First-principles data

Within rev-vdW-DF2//r²SCAN+rVV10, the reaction C4H11O3Si* + H2 → Si(nBu)(OH)3 + H* at a full inhibitor layer of butyltrihydroxysilane (bound by Si(nBu)(OH)3 → SiC4H11O3* + ½ H2; 5.4 per nm²) on bare W(110) surface (cell footprint 1.48 nm²) (remark: r2SCAN+rVV10 missed its lab check on layers' densities and losses; a higher saddle may lie on the way) is found to have a ΔE‡ relative to the separated reactants of 1.49 eV and a maximum activation energy from any minimum along the reaction path of 1.53 eV. The reaction Hf(NMe2)4 → C8H23HfN4* + H* (by C-H scission; Hf(NMe2)4 = tetrakis(dimethylamido)hafnium) at a full inhibitor layer of butyltrihydroxysilane (bound by Si(nBu)(OH)3 → SiC4H11O3* + ½ H2; 5.1 per nm²) on bare Ru(0001) surface (cell footprint 1.57 nm²) was studied in optB88-vdW//r²SCAN+rVV10 (remark: not checked against measurements; from a constrained structure, not a true saddle), where its ΔE‡ relative to the separated reactants equals 6.36 eV, its activation barrier from the adsorbed state equals 7.23 eV and its ΔE‡ shift of the TS level by the inhibitor (inhibited − uninhibited, best site on each) equals 9.09 eV. Within rev-vdW-DF2//r²SCAN+rVV10, the reaction MoF6 → MoF5* + F* at a full inhibitor layer of butylphosphonic acid (bound by BuPO3H2 → PC4H10O3* + ½ H2; 5.9 per nm²) on bare Mo(110) (1.54 nm² cell) (remark: not checked against measurements; a structure isn't fully relaxed; from a constrained structure, not a true saddle; its electronic state is in doubt; the inhibitors move aside, over an unknown barrier) is found to have a ΔE‡ relative to the separated reactants of 5.15 eV and a ΔE‡ shift of the TS level by the inhibitor (inhibited − uninhibited, best site on each) of 7.69 eV. Within optB88-vdW//r²SCAN+rVV10, the reaction Y(MeCp)3 → Y(MeCp)2* + MeCp* (Y(MeCp)3 = tris(methylcyclopentadienyl)yttrium) at a full inhibitor layer of aniline (bound by aniline → C6H6N* + ½ H2; 4.5 per nm²), less one molecule per cell, on bare TiN(100) (1.78 nm² cell) (remark: not checked against measurements; a surface atom is drawn up, over an unknown barrier; from a constrained structure, not a true saddle) is found to have a ΔE‡ relative to the separated reactants of 6.11 eV, an activation barrier from the adsorbed state of 7.14 eV and a ΔE‡ shift of the TS level by the inhibitor (inhibited − uninhibited, best site on each) of 6.80 eV. The reaction O-[C3H9Si]* + InMe3 → O-InMe2* + [C3H9Si]Me (InMe3 = trimethylindium) at a full inhibitor layer of (dimethylamino)trimethylsilane (bound by SiMe3(NMe2) + H* → SiC3H9* + C2H7N; 2.5 per nm²), less one molecule per cell, on amorphous HfO2 film surface with an areal OH density of 6.7/nm² (cell footprint 1.19 nm²) was studied in HSE06-D3(BJ)//r²SCAN+rVV10 (remark: not checked against measurements; one patch of a glass that a learned potential made), where its ΔE‡ relative to the separated reactants equals 1.19 eV, its activation barrier from the adsorbed state equals 2.55 eV, its reaction energy with the products still adsorbed, referenced to the separated reactants equals -0.32 eV and its energy of the separated products relative to the separated reactants equals 0.26 eV. The reaction C4H3S* + H2O → thiophene + OH* at a full inhibitor layer of thiophene (bound by thiophene → C4H3S* + ½ H2; 4.7 per nm²) on bare Cu(111) surface (cell footprint 1.48 nm²) was studied in optB88-vdW//r²SCAN+rVV10 (remark: r2SCAN+rVV10 missed its lab check on layers' densities and losses; a higher saddle may lie on the way; the reference surface relaxed to a lower form; the surface rearranged as it relaxed), where its ΔE‡ relative to the separated reactants equals 0.67 eV. The reaction [C6H5O]* + HfCl4 → Cl* + [C6H5O]HfCl3 at a full inhibitor layer of phenol (bound by phenol + OH* → C6H5O* + H2O; 4.1 per nm²) on amorphous SiO2 film surface with an areal OH density of 4.1/nm² (cell footprint 1.45 nm²) was studied in rev-vdW-DF2//r²SCAN+rVV10 (remark: not checked against measurements; one patch of a glass that a learned potential made; the slab has a lower form), where its ΔE‡ relative to the separated reactants equals 2.02 eV, its activation barrier from the adsorbed state equals 2.48 eV, its reaction energy with the products still adsorbed, referenced to the separated reactants equals 0.15 eV and its energy of the separated products relative to the separated reactants equals 0.65 eV. The reaction MoCl5 → MoCl4* + Cl* at a full inhibitor layer of butylphosphonic acid (bound by BuPO3H2 → PC4H10O3* + H*; 2.8 per nm²) on Co native oxide surface model: wurtzite CoO(0001), 5.7 OH/nm², all bridging (cell footprint 1.40 nm²) was studied in HSE06-D3(BJ)//r²SCAN+rVV10 (remark: not checked against measurements; from a constrained structure, not a true saddle), where its ΔE‡ relative to the separated reactants equals -0.23 eV, its activation barrier from the adsorbed state equals 1.17 eV and its ΔE‡ shift of the TS level by the inhibitor (inhibited − uninhibited, best site on each) equals 4.00 eV.